* Cu2 S1 Se2 Si1 [Imm2]: r2SCAN+rVV10 mean atomic volume 19.2 Å3/atom
* Mg1 Sn1 Zn1 [P6_3mc], (11-20) slab: DFT-r2SCAN surface energy σ 0.67 J/m^2
* Ca2 Mn1 Pt2 [Immm], (001) slab: DFT-r2SCAN workfunction 2.43 eV
* Ba1 Mg1 O2 [P3_121]: DFT-r2SCAN magnetic moment 0.00 μ_B/atom
* pyrochlore yttrium digermanate: DFT-r2SCAN high-frequency dielectric constant 4.08, lowest optical phonon frequency ω_opt(Γ) 84 cm⁻¹, maximum zone-center phonon frequency with LO-TO splitting 753 cm⁻¹
* Hg1 Pb3 [P4/mmm]: DFT-r2SCAN incompressibility 43 GPa
* Be2 Cu1 Ga1 Te4 [I-42m], Zn substitutional on Ga: r2SCAN, against HSE06's band edges deepest defect transition level, from the nearer of the VBM and CBM 0.04 eV, dopant acceptor level above the VBM 0.04 eV
* Ca1 Fe2 P2 [I4/mmm]: DFT-PBEsol density ρ 5.13 g/cm^3, signed distance to the hull of all other phases (positive above) -106 meV per atom, total DOS at the Fermi energy 0.38 per eV per atom